CoAsO3 [R3c] | MS2 (remark: doubtful: it includes the strain energy of another functional's geometry) | enthalpy of formation: -1.24 eV atom⁻¹
wurtzite AlAs [P63mc], shear strain of +3% between the [0001] and [11-20] directions | HSE06@PBE | theoretical minimum vertical band gap: 2.460 eV; vs expt.: unstrained AlAs (F-43m): smallest direct gap 3.13 eV
Zr2BaSrO6 [Fm-3m] | PBE | theoretical minimum vertical band gap: 3.235 eV
AlB3N4 [Pmm2], at a pressure of 1.5 GPa | rev-vdW-DF2 | a: 2.625 angstrom | unit-cell edge length b: 6.049 angstrom | lattice parameter c: 9.375 angstrom | calculated density: 2.576 g/cc | ⟨dNN⟩: 1.479 angstrom | minimum first-shell coordination distance d_min of B: 1.417 angstrom